{"formula": "HgGeTe2", "case": "ultrathin sheet, +2.4% biaxial strain in its plane", "xc": "PW91", "calculated band gap Eg [eV]": 0.17}
{"formula": "tetragonal Sn3ZnO4", "sg": "P4mm", "case": "at 4.5 GPa", "xc": "HSE06@PBE", "calculated band gap Eg [eV]": 0.69}